First-principles data

formula; symmetry; case; method; result
layered LiMoO₂; R3̄m; neutral Li-on-Mo antisite defect (Li(Mo)), 28-site supercell, all Δμ = 0 relative to the elemental phases; DFT (PBEsol); E_f -2.60 eV
LaYCu₄Si₄ (lanthanum yttrium copper silicide); Cmmm; -; DFT (PBEsol); mean atomic volume 15.9 Å3/atom